Task: estimate the HSE06 with r2SCAN's spin-orbit shift result for WSTe on BiTeCl (remark: unreliable, as it has next to no gap).
Answer: calculated band gap of BiTeCl 1.54 eV and calculated band gap of WSTe 1.65 eV

Q: What does HSE06 with r2SCAN's spin-orbit shift give for MoSi2N4 on MoSTe?
A: The calculated band gap of MoSTe is 1.49 eV and the calculated band gap of MoSi₂N₄ is 2.40 eV.